Calculations on BaMg2In4Al in R-3m with DFT-r2SCAN yield a 3p-projected electron count per Al site in the occupied bands of 2.0 and a barycentre of the filled part of the Al 3p band referenced to the Fermi energy of -4.20 eV. With r2SCAN+U+rVV10, we obtain for MoOF2 in Immm a 4d-projected electron count per Mo site in the occupied bands of 3.6, a barycentre of the filled part of the Mo 4d band referenced to the Fermi energy of -4.87 eV, a 2p-projected electron count per O site in the occupied bands of 4.8, a barycentre of the filled part of the O 2p band referenced to the Fermi energy of -4.62 eV, a 2p-projected electron count per F site in the occupied bands of 5.6 and a barycentre of the filled part of the F 2p band referenced to the Fermi energy of -6.42 eV. With r2SCAN+rVV10, we obtain for 3R-MoSeS in R3m a 4d-projected electron count per Mo site in the occupied bands of 5.2, a VBM-referenced center of mass of the occupied Mo 4d partial DOS of -3.40 eV, a 4p-projected electron count per Se site in the occupied bands of 4.2, a VBM-referenced center of mass of the occupied Se 4p partial DOS of -3.74 eV, a 3p-projected electron count per S site in the occupied bands of 4.3 and a VBM-referenced center of mass of the occupied S 3p partial DOS of -3.91 eV. With DFT-r2SCAN, we obtain for PbGe2O6 in P-31m a 6s-projected electron count per Pb site in the occupied bands of 1.0, a VBM-referenced center of mass of the occupied Pb 6s partial DOS of -7.25 eV, a 6p-projected electron count per Pb site in the occupied bands of 0.9, a VBM-referenced center of mass of the occupied Pb 6p partial DOS of -3.79 eV, a 4s-projected electron count per Ge site in the occupied bands of 0.6 and a VBM-referenced center of mass of the occupied Ge 4s partial DOS of -7.43 eV. With DFT-r2SCAN, we obtain for KPt6AgB2 in P6/mmm a 3p-projected electron count per K site in the occupied bands of 6.0, a barycentre of the filled part of the K 3p band referenced to the Fermi energy of -13.65 eV, a 5d-projected electron count per Pt site in the occupied bands of 8.9, a barycentre of the filled part of the Pt 5d band referenced to the Fermi energy of -3.33 eV, a 4d-projected electron count per Ag site in the occupied bands of 9.9 and a barycentre of the filled part of the Ag 4d band referenced to the Fermi energy of -4.05 eV. Calculations on V8Zn2C3N3 in P-3m1 with DFT-r2SCAN yield a 3d-projected electron count per V site in the occupied bands of 3.7, a barycentre of the filled part of the V 3d band referenced to the Fermi energy of -2.94 eV, a 3d-projected electron count per Zn site in the occupied bands of 10, a barycentre of the filled part of the Zn 3d band referenced to the Fermi energy of -7.04 eV, a 2p-projected electron count per C site in the occupied bands of 3.3 and a barycentre of the filled part of the C 2p band referenced to the Fermi energy of -4.49 eV. Calculations on C6H6ClNO2 in P21/m with r2SCAN+rVV10 yield a 2p-projected electron count per C site in the occupied bands of 2.5, a VBM-referenced center of mass of the occupied C 2p partial DOS of -5.21 eV, a 1s-projected electron count per H site in the occupied bands of 0.6, a VBM-referenced center of mass of the occupied H 1s partial DOS of -6.33 eV, a 2p-projected electron count per O site in the occupied bands of 4.6 and a VBM-referenced center of mass of the occupied O 2p partial DOS of -3.89 eV. With DFT-r2SCAN, we obtain for Hf2ZrPdCu2Al3 in Amm2 a 3d-projected electron count per Cu site in the occupied bands of 9.6, a barycentre of the filled part of the Cu 3d band referenced to the Fermi energy of -3.59 eV, a 3p-projected electron count per Al site in the occupied bands of 2.5 and a barycentre of the filled part of the Al 3p band referenced to the Fermi energy of -2.97 eV. With DFT-r2SCAN, we obtain for SrCeZn4 in Imm2 a 5d-projected electron count per Ce site in the occupied bands of 3.0, a barycentre of the filled part of the Ce 5d band referenced to the Fermi energy of -1.76 eV, a 4f-projected electron count per Ce site in the occupied bands of 1.2, a barycentre of the filled part of the Ce 4f band referenced to the Fermi energy of -0.36 eV, a 3d-projected electron count per Zn site in the occupied bands of 10 and a barycentre of the filled part of the Zn 3d band referenced to the Fermi energy of -7.23 eV. Calculations on LuRh3B2 in P6/mmm with DFT-r2SCAN yield a 2p-projected electron count per B site in the occupied bands of 2.4 and a barycentre of the filled part of the B 2p band referenced to the Fermi energy of -4.47 eV. With r2SCAN+rVV10, we obtain for Er5Bi3 in Pnma a 5d-projected electron count per Er site in the occupied bands of 2.2, a barycentre of the filled part of the Er 5d band referenced to the Fermi energy of -1.96 eV, a 6s-projected electron count per Bi site in the occupied bands of 1.6, a barycentre of the filled part of the Bi 6s band referenced to the Fermi energy of -11.58 eV, a 6p-projected electron count per Bi site in the occupied bands of 3.7 and a barycentre of the filled part of the Bi 6p band referenced to the Fermi energy of -3.20 eV. With DFT-r2SCAN, we obtain for Y6Ge2C in P21/c a 2p-projected electron count per C site in the occupied bands of 3.4 and a barycentre of the filled part of the C 2p band referenced to the Fermi energy of -2.35 eV.